Task: estimate the transition-state theory on HSE06-D3(BJ)//r²SCAN+rVV10 result for tricarbonyl(2,3-dimethylbutadiene)ruthenium adsorbed on a full inhibitor layer of acetic acid (bound by AcOH + OH* → C2H3O2* + H2O; 3.4 per nm²) on a-SiO2 (4.1 OH/nm²) (cell footprint 1.45 nm²) (remark: not checked against measurements; one patch of a glass that a learned potential made; the slab has a lower form; with estimated vibrations).
Answer: kB T² d ln k_des/dT for molecular desorption at 250 °C 0.67 eV, log10 k_des (k_des in s⁻¹) for desorption of the intact molecule at 150 °C 10.4, log10 k_des (k_des in s⁻¹) for desorption of the intact molecule at 250 °C 12.0 and log10 k_des (k_des in s⁻¹) for desorption of the intact molecule at 350 °C 13.0

Task: estimate the transition-state theory on r²SCAN+rVV10 result for RuO4 adsorbed on a full inhibitor layer of butylphosphonic acid (bound by BuPO3H2 → PC4H10O3* + ½ H2; 5.7 per nm²), less one molecule per cell, on pristine Ru(0001) (cell footprint 1.57 nm²) (remark: not checked against measurements; it binds more strongly between the inhibitors; the adsorbed precursor is ionized, so this holds only at about one per cell; the reference layer relaxed to a lower form; with estimated vibrations).
Answer: kB T² d ln k_des/dT for molecular desorption at 250 °C 1.42 eV, log10 of the prefactor of molecular desorption in s⁻¹ at 250 °C 15.4, log10 k_des (k_des in s⁻¹) for desorption of the intact molecule at 150 °C -1.5, log10 k_des (k_des in s⁻¹) for desorption of the intact molecule at 250 °C 1.8 and log10 k_des (k_des in s⁻¹) for desorption of the intact molecule at 350 °C 3.9

Q: What does transition-state theory on r²SCAN+rVV10 give for Mo(C6H6)2 adsorbed on β-Si3N4(0001) with 6.0 OH/nm² and 6.0 NH/nm² (cell footprint 1.50 nm²) (remark: not checked against measurements; a structure isn't fully relaxed; the slab has a lower form)?
A: The kB T² d ln k_des/dT for molecular desorption at 250 °C is 0.58 eV, the log10 of the prefactor of molecular desorption in s⁻¹ at 250 °C is 16.6, the log10 k_des (k_des in s⁻¹) for desorption of the intact molecule at 150 °C is 9.7, the log10 k_des (k_des in s⁻¹) for desorption of the intact molecule at 250 °C is 11.0, the log10 k_des (k_des in s⁻¹) for desorption of the intact molecule at 350 °C is 11.9 and the log10 k_des (k_des in s⁻¹) for desorption of the intact molecule at 450 °C is 12.5.

Q: What does transition-state theory on HSE06-D3(BJ)//r²SCAN+rVV10 give for tetrakis(tert-butoxo)hafnium adsorbed on a full inhibitor layer of butylphosphonic acid (bound by BuPO3H2 + OH* → PC4H10O3* + H2O; 3.3 per nm²) on amorphous HfO2 with 6.7 OH per nm² (1.19 nm² cell) (remark: not checked against measurements; crowded by its periodic images; one patch of a glass that a learned potential made; with estimated vibrations)?
A: The kB T² d ln k_des/dT for molecular desorption at 250 °C is 0.90 eV, the log10 k_des (k_des in s⁻¹) for desorption of the intact molecule at 150 °C is 10.1 and the log10 k_des (k_des in s⁻¹) for desorption of the intact molecule at 250 °C is 12.2.

Task: estimate the transition-state theory on optB88-vdW//r²SCAN+rVV10 result for WF6 adsorbed on a full inhibitor layer of acetic acid (bound by AcOH → C2H3O2* + ½ H2; 5.6 per nm²), less one molecule per cell, on clean TiN(100) surface (cell footprint 1.78 nm²) (remark: not checked against measurements; with estimated vibrations).
Answer: kB T² d ln k_des/dT for molecular desorption at 400 °C 2.21 eV, log10 k_des (k_des in s⁻¹) for desorption of the intact molecule at 250 °C -3.5, log10 k_des (k_des in s⁻¹) for desorption of the intact molecule at 400 °C 1.3 and log10 k_des (k_des in s⁻¹) for desorption of the intact molecule at 550 °C 4.3

Q: What does transition-state theory on r²SCAN+rVV10 give for butyl(dimethylamino)dimethylsilane adsorbed on a-Al2O3 (7.2 OH/nm²) (cell footprint 2.22 nm²) (remark: not checked against measurements; one patch of a glass that a learned potential made; the slab has a lower form)?
A: The kB T² d ln k_des/dT for molecular desorption at 250 °C is 1.26 eV, the log10 of the prefactor of molecular desorption in s⁻¹ at 250 °C is 21.0, the log10 k_des (k_des in s⁻¹) for desorption of the intact molecule at 150 °C is 6.0, the log10 k_des (k_des in s⁻¹) for desorption of the intact molecule at 250 °C is 8.9, the log10 k_des (k_des in s⁻¹) for desorption of the intact molecule at 350 °C is 10.8 and the log10 k_des (k_des in s⁻¹) for desorption of the intact molecule at 450 °C is 12.2.

Q: What does transition-state theory on r²SCAN+rVV10 give for MoCl5 adsorbed on a full inhibitor layer of acetic acid (bound by AcOH → C2H3O2* + ½ H2; 6.7 per nm²) on pristine Cu(111) (cell footprint 1.48 nm²) (remark: not checked against measurements; the adsorbed precursor is ionized, so this holds only at about one per cell; with estimated vibrations)?
A: The kB T² d ln k_des/dT for molecular desorption at 400 °C is 1.15 eV, the log10 of the prefactor of molecular desorption in s⁻¹ at 400 °C is 16.8, the log10 k_des (k_des in s⁻¹) for desorption of the intact molecule at 250 °C is 5.7, the log10 k_des (k_des in s⁻¹) for desorption of the intact molecule at 400 °C is 8.2 and the log10 k_des (k_des in s⁻¹) for desorption of the intact molecule at 550 °C is 9.8.

Task: estimate the transition-state theory on rev-vdW-DF2//r²SCAN+rVV10 result for HfCl4 adsorbed on a full inhibitor layer of methanesulfonic acid (bound by MeSO3H → CH3SO3* + ½ H2; 6.1 per nm²), less one molecule per cell, on pristine W(110) (cell footprint 1.48 nm²) (remark: not checked against measurements; with estimated vibrations).
Answer: kB T² d ln k_des/dT for molecular desorption at 250 °C 0.98 eV, log10 k_des (k_des in s⁻¹) for desorption of the intact molecule at 150 °C 6.1, log10 k_des (k_des in s⁻¹) for desorption of the intact molecule at 250 °C 8.4 and log10 k_des (k_des in s⁻¹) for desorption of the intact molecule at 350 °C 9.9